Crystal & Space group & Theory & Remark & Energy relative to the composition-weighted average of SrAgZn and SrCuZn in their P-62m forms [meV/atom] \\
\hline
Sr3Cu2AgZn3 & P-62c & DFT-LDA & doubtful: it includes the strain energy of another functional's geometry & 2.983 \\